Computed values

Formula  Space group  System  Functional  Average volume per atom [Å^3/atom]
IrIn6  P4/mmm  -  PET-OMAD-S (machine-learned potential)  23
SrAl2S4  I422  ε_biax = -1.6% in the (110) plane  HSE06 hybrid DFT  23
IrPt2  I4/mmm  -  GGA-PBEsol  15
YLuTa2O8  C2  -  GGA-PBEsol  12